First-principles data

compound  space group  system  method  remark  result
Pt9CuIn2  P4/mmm  neutral C interstitial, 24-atom cell, from the pure elements  HSE06  doubtful: it includes the strain energy of another functional's geometry  formation energy 0.95 eV
SnTeO5  C2/c  -  MACE-MPA-0 (machine-learned potential)  -  Debye temperature from elastic wave velocities 275.5 K
Ga₅NPAs₃  Cm, monoclinic  -  r2SCAN+D3(BJ)+SOC  doubtful: the gap is so narrow that the bands may be inverted  reciprocal of the direction-averaged inverse hole effective mass 0.080 m0
InCu₄Pd₇ (001)  P1̄, triclinic  thickness t = 19.8 Å  WC  doubtful: it includes the strain energy of another functional's geometry  surface energy σ 1.79 J/m^2
PtTaSi  Pnma, orthorhombic  -  r2SCAN+SOC  -  E_form -0.74 eV/atom
Zn₂Pd₅La₂  P4/mmm, tetragonal  neutral zinc self-interstitial, 36-atom supercell  HSEsol  -  density of states within about 0.4 eV of the Fermi energy 0.348 states/eV per atom
InCaClBr₂ (110)  Cmcm, orthorhombic  thickness t = 12.2 Å  PET-OMAD-S (machine-learned potential)  -  surface energy σ 0.25 J/m^2
Mo₅TiN₆  I4/mmm, tetragonal  -  MACE-MPA-0 (machine-learned potential)  -  volume per atom 12.0 A^3/atom
Pd₅Pt₅Fe₂  C2/m, monoclinic  neutral platinum on the palladium site (next to 2 Fe, 5 Pd and 5 Pt), vs. pure elements, 36 atoms/cell  PET-OMat-S (machine-learned potential)  -  formation energy -0.09 eV
CrBO₄  I4̄, tetragonal  -  r2SCAN  -  magnetic moment per atom 0.17 Bohr magnetons per atom
Ga2S3  I41md  Ge substituting for Ga, 6.25% Ge  PBEsol  -  M_tot per cell 1 Bohr magnetons; highest spin moment of any atom 0.176 Bohr magnetons
In₂Ca₂S₅  P3̄m1, trigonal  isolated sheet, 2 ML  r2SCAN+D3(BJ)  -  reciprocal of the direction-averaged inverse hole effective mass 0.536 m0
CoMg₁₃  C2/m, monoclinic  neutral magnesium-site vacancy (site 1 of 5), 28-atom supercell  PBEsol  -  density of states within about 0.4 eV of the Fermi energy 0.455 states/eV per atom
FeKS₃  R3̄m, rhombohedral  -  MS2  -  calculated Eg 0.00 eV
Ga₃ZnPt₄Y₂  C222, orthorhombic  germanium replacing gallium (8-fold site), 1 out of 9  PBEsol  -  substitution energy 0.18 eV
LaAuN  P4/nmm  neutral Au vacancy, 24-atom cell  PBEsol  -  density of states within about 0.4 eV of the Fermi energy 0.263 states/eV per atom